Q: What does LAK with a full core hole on r2SCAN geometries give for a random O atom in amorphous In-Zn oxide (In:Zn = 5:1) (defect-free) (remark: such values missed their lab check; a learned potential made the glass)?
A: The ⟨E_onset⟩ of the O K edge (mean of 56 sites, σ_abs = 0.25 Mb, broadening 1 eV, aligned to exp. ZnO peak) is 531.43 eV, the 56-site minimum of the O K-shell photoabsorption threshold Eth (0.25 Mb crossing, 1 eV smearing, calibrated to the experimental ZnO peak position) is 530.73 eV, the highest O K-edge XAS onset energy among 56 sites (at a cross section of 0.25 Mb, broadened by 1 eV, aligned to the experimental ZnO peak) is 532.03 eV, the 1σ scatter of the O K-edge XAS onset over 56 sites is 0.30 eV, the average O K-edge NEXAFS onset energy (3 sites each bonded to 2 In and 2 Zn, 0.25 Mb cross-section criterion, 1 eV broadening, aligned using the experimental ZnO peak) is 531.57 eV and the onset energy E_onset of the O K absorption edge at 0.25 Mb (average of the 17 sites with a first coordination shell of 3 In, 1 eV broadening, calibrated against the measured ZnO peak) is 531.17 eV.

Task: estimate the r2SCAN ΔSCF on r2SCAN+rVV10 geometries result for a C atom (in a molecule with no bond to the surface; bonded to H, 2 C and Ru; one of 4 alike) of intact adsorbed tricarbonyl(1,3-cyclohexadiene)ruthenium on hydroxylated alpha-phase Al2O3 (0001) with 15.3 × 10¹⁴ bridging OH groups per cm² (surface coverage 0.73 nm⁻²) (remark: its lab check passed, but had no case like this).
Answer: BE(C 1s) relative to E_vac of the surface prior to adsorption (single-line experimental calibration) 289.25 eV

Task: estimate the HSE06 result for Be on B's site next to Mg on B's site in BN in F-43m (charge -1, spin 1/2, about Cs symmetry, nucleus: N with 4 B at 1.54 to 1.57 Å, 2.31 Å from the atom with the most spin, mean of 2 alike).
Answer: ¹⁴N principal hyperfine coupling constant (smallest in magnitude) 3.02 MHz, intermediate-magnitude principal value of the ¹⁴N hyperfine tensor 3.18 MHz, A(¹⁴N) principal value (largest in magnitude) 14.2 MHz and core spin-polarisation contribution to the ¹⁴N Fermi contact term -3.48 MHz

Task: estimate the RPBE on r2SCAN geometries result for germanium diffusion via vacancies in rhodium aluminide in Pm-3m (on the Rh sublattice, in a pair with one Rh vacancy) (remark: the same calculation in r2SCAN missed its lab check; an upper bound).
Answer: activation energy of diffusion at a fixed vacancy concentration 2.93 eV

Q: What does r²SCAN give for a Zn atom (bonded to 4 O; 3.34 Å from the defect) at interstitial H (charge -1; as a hydroxyl; nearest metals In at 2.4 Å, In at 2.6 Å, Zn at 2.6 Å, Zn at 2.8 Å and Ga at 2.9 Å) in a-InGaZnO4 (cooling rate 270 K/ps) (remark: such values missed their lab check; a learned potential made the glass; it may ionize in a larger cell; metals trap two of the electrons, and in HSE06 such forms are almost never as stable as charge +1; includes a lasting rearrangement of the glass)?
A: The ⁶⁷Zn NMR quadrupolar coupling parameter C_Q is -23.9 MHz and the quadrupolar asymmetry parameter ηQ is 0.55.

Q: What does HISS give for a substitutional yttrium impurity at the zirconium site (YZr) in zirconium(IV) silicate in I41/amd (total spin moment of 1 μB in the 0 charge state and 0 μB in the -1 charge state) (remark: this method missed its lab check)?
A: The acceptor level (-1/0) above Ev is 0.73 eV and the acceptor level (-1/0) below Ec is 6.69 eV.

Task: estimate the transition-state theory on rev-vdW-DF2 on r2SCAN+rVV10 geometries result for one H2O molecule in ZnSnO3 in the amorphous state (remark: not checked against measurements; a learned potential made the glass; for the intact gas, which may also react with the glass; may be too low, as a cell with no path isn't counted; uncertain by an order of magnitude or more; a real film may be far more permeable).
Answer: log₁₀ P in mol/(m·s·Pa) at 200 °C (dilute gas, median over one cell) -46.7 and log₁₀ P in mol/(m·s·Pa) at 400 °C (dilute gas, median over one cell) -37.7

Q: What does ωB97X-D3(BJ) give for gaseous SiF3(iPr-amd) (name: (N,N'-diisopropylacetamidinato)trifluorosilane)?
A: The minimum center–ligand bond length r(Si–F) is 1.607 angstrom, the maximum centre-to-ligand Si–F distance is 1.628 angstrom, the minimum center–ligand bond length r(Si–N) is 1.797 angstrom, the maximum centre-to-ligand Si–N distance is 1.975 angstrom, the min ∠F-Si-F is 97 ° and the maximum F-Si-F angle is 114 °.

Task: estimate the r2SCAN+rVV10 result for a BaTiO3/BaZrO3 superlattice (perovskite structure, (001) orientation) (1 and 1 cation planes in turn, stress-free, space group Amm2, pseudocubic axes a ≤ b) (remark: this method missed its lab check; the cell is polar, so this may be a frozen ferroelectric's response).
Answer: soft-mode wavenumber along a 133 1/cm, soft-mode wavenumber along b 133 1/cm, frequency of the soft mode polarized along c 139 1/cm, soft-mode share of the a-axis lattice permittivity 0.15, soft-mode share of the b-axis lattice permittivity 0.15 and c-axis soft-mode contribution normalized to the c-axis ionic dielectric constant 0.35

Task: estimate the r2SCAN+rVV10 result for a ferroelectric Pca2_1 Hf0.5Zr0.5O2(001) film sandwiched between W(110) electrodes under short-circuit conditions (8 cation monolayers, chemically ordered alloy, epitaxially strained bcc W, ideal abrupt monodomain, nonpolar reference cubic fluorite, P up from the bottom to the top electrode, single interstitial O between cation planes 2 and 3 (from the bottom), one per 79 Å² of cell area, charge-neutral, planes counted from the interface P points away from (the bottom)) (remark: not checked against measurements; the added atom left the layer that it was put in).
Answer: layer-averaged cation Bader charge (cation layer 7) 2.67 e and layer-averaged cation Bader charge (cation layer 8) 2.31 e

Task: estimate the HSE06 on r2SCAN geometries result for GaP:Si (F-43m, [Si] = 1.5×10²¹ cm⁻³, 6.25% of the P sublattice) (periodically repeated neutral dopants, lattice constants fixed at the undoped r2SCAN values, no SOC) (remark: not checked against measurements).
Answer: valence-band shift ΔEv relative to the undoped crystal, aligned at the host cores 0.283 eV, spectral weight retained by the valence band edge 89 %, Si share of the VB edge 8.1 %, CBM shift upon doping, with host-core alignment 0.053 eV, spectral weight retained by the conduction band edge 99 % and Si character at the bottom of the conduction band 1.3 %

Task: estimate the optB86b-vdW on r2SCAN geometries result for Ag on Ta's site in TaB2 in P6/mmm (remark: not checked against measurements).
Answer: heat of solution of silver (references: bulk Ag and bulk Ta) 3.90 eV

Q: What does LAK ΔSCF on r2SCAN geometries give for the nearest metal to an H on metal at an O vacancy holding two H (charge 0) in amorphous Ga-Zn-O with Ga:Zn = 1:2 (remark: not checked against measurements; a learned potential made the glass; some sites include a lasting rearrangement of the glass)?
A: The Zn 2p BE shift vs. the defect-free film's Zn mean (highest of 7 sites occupied by Zn) is 0.67 eV and the Zn 2p XPS BE shift variability between sites where the probed atom is Zn (1 SD, n = 7) is 0.42 eV.

Q: What does HSE06 give for an aluminum–fluorine defect pair (AlSi–FO) in disilicon dinitride oxide in Cmc21 (charge -1, spin 1/2, about C1 symmetry, nucleus: F with 1 Al at 1.84 Å and 1 Si at 1.93 Å, part of the defect, 1.93 Å from the atom with the most spin) (remark: this charge is never the stable one; in a test radical the isotropic part was over 25% off the all-electron value)?
A: The ¹⁹F principal hyperfine coupling constant (smallest in magnitude) is 676 MHz, the intermediate-magnitude principal value of the ¹⁹F hyperfine tensor is 686 MHz, the largest-magnitude principal value of the ¹⁹F hyperfine tensor is 1407 MHz and the core-polarization contribution to the isotropic ¹⁹F hyperfine constant is -155 MHz.

Task: estimate the LAK on r2SCAN geometries result for Te-site-doped ZnTe (F-43m) with 5.6×10²⁰ Sb atoms per cm³ (3.12% of that sublattice) (neutral dopant repeated periodically, cell clamped at the dopant-free r2SCAN+rVV10 lattice, SO coupling ignored) (remark: not checked against measurements).
Answer: change in energy with doping of the lowest level arising from valence band edge splitting -0.465 eV, SW of the lowest VBM sublevel 13 %, ΔE on doping of the 2nd-lowest split VBM level 0.159 eV and SW of the 2nd-lowest VBM sublevel 86 %

Task: estimate the HSE06 on r2SCAN geometries result for a Ga atom (bonded to 5 O; to 4 O without the defect; 2.67 Å from the defect) at interstitial H (charge +1; as a hydroxyl; nearest metals Ga at 2.2 Å, Ga at 2.4 Å, Ga at 2.7 Å, Ga at 2.7 Å and Ga at 2.8 Å) in amorphous In-Ga-O with In:Ga = 1:2 (remark: such values missed their lab check; a learned potential made the glass; includes a lasting rearrangement of the glass).
Answer: C_Q(⁷¹Ga) 26.1 MHz

Task: estimate the transition-state theory on RPBE//r2SCAN+rVV10 result for the etch step (*N)2Si(OH)2 + H3PO4(g) → (*N)Si(OH)2(OPO(OH)2)···*NH (H3PO4 adding across the Si-N back bond; once the site has reacted with 1 H2O; the site also has a dative bond to *NH2) on β-Si3N4(0001) with 6.0 NH2 and 6.0 NH per nm² (1.50 nm² cell) (remark: r2SCAN+rVV10 missed its lab check on barriers; a higher saddle may lie on the way).
Answer: log10 of the rate per empty site in s⁻¹ for gas-phase reactant at 1 Torr crossing the barrier at 600 °C -0.6, base-10 logarithm of the forward rate constant in s⁻¹ at 25 °C, with the adsorbed state as the initial state -1.1, base-10 logarithm of the forward rate constant in s⁻¹ at 250 °C, with the adsorbed state as the initial state 5.3 and base-10 logarithm of the forward rate constant in s⁻¹ at 600 °C, with the adsorbed state as the initial state 8.7

Q: What does LDA on r2SCAN+rVV10 geometries give for a free-standing (111) slab of polar orthorhombic (Pca21) HfO2 with 6 cation layers (polar axis c, with 1 × (OH⁻ added on the positive face and H⁺ added on the negative face), doped with 1 Si for Hf per 45 Å² cell, dopants in the outermost cation layer at the polarization's positive face) (remark: not checked against measurements)?
A: The reaction energy for Si doping from alpha-cristobalite, expelling monoclinic-phase HfO2 is 0.578 eV per Si.

Q: What does ωB97M-V/SMD//B3LYP-D4 give for INT2 for cleavage of the Si-Si bond of the silicon model cluster Si(SiH3)(OH)2-SiH3 by HF2⁻ in aqueous solution (1 further explicit water, etchant at 1 mol/L, associative path; at this point: with the bond broken and a new group on the center)?
A: The q_IAO(central Si) is 1.60 e, the partial charge on the leaving silicon from intrinsic atomic orbital analysis is -0.26 e and the WBI of the newly formed Si–F bond is 0.61.

Task: estimate the DD-r2SCAN result for a gallium–silicon defect pair (GaAs–SiAs) in gallium monoarsenide (ground-state configuration in each charge state) (remark: the spin is unsure).
Answer: minimum principal component of the elastic dipole tensor for q = 0 (positive = expansive) -3.2 eV, P2 (q = 0), elastic dipole tensor eigenvalue with P1 ≤ P2 ≤ P3 (positive for expansion) 2.6 eV and largest principal value of the elastic dipole tensor in charge state 0 (positive for lattice expansion) 8.0 eV

Task: estimate the PBEsol ΔSCF on r2SCAN+rVV10 geometries result for a surface Ta atom (bonded to H and 10 Ta, and to C of the adsorbate; level with the adsorbate-free surface's top heavy atom; one of 3 alike) beside reacted GaMe3 (split into CH3Ga (on Ta) and 2 × CH3 (on Ta)) on bare Ta(110) (coverage 0.81 per nm²) (remark: its lab check passed, but had no case like this; other products may be lower).
Answer: Ta 4f7/2 BE (vs. EF, one-point calibration to experiment) 22.03 eV and tantalum 4f7/2 core-electron binding energy shift (ΔCEBE) from the same level in the substrate 0.46 eV

Task: estimate the r2SCAN-D4//ωB97X-D3(BJ) result for the gas-phase protolysis BClI2 + HI → BI3 + HCl.
Answer: heat of reaction ΔH at 298 K 25.5 kJ/mol

Task: estimate the r2SCAN+rVV10 result for rhenium interstitial embedded in the layer of an unsupported 2H-MoS2 monolayer.
Answer: ground-state charge for electron chemical potential at midgap 0.00 e

Q: What does r2SCAN-D4/SMD//B3LYP-D4 with no outer waters give for the aqueous conversion of [GaF3(OH)(H2O)]⁻ (trigonal bipyramidal, singlet) to [GaF3(OH)]⁻ (tetrahedral, singlet) (H₂O(l) used to balance the equation) (remark: not checked against measurements)?
A: The standard free energy change ΔG° at 25 °C is -9.6 kJ/mol.